Calculated properties

When Ni3 Sr2 in Immm is calculated with r2SCAN (remark: without LO-TO splitting), the highest zone-center phonon frequency is 235 cm-1.

When ordered In₁.₅Al₀.₅AsBi in P3m1 is calculated with PET-OMat-S (machine-learned potential) (remark: without LO-TO splitting), the highest zone-center phonon frequency is 312 cm-1.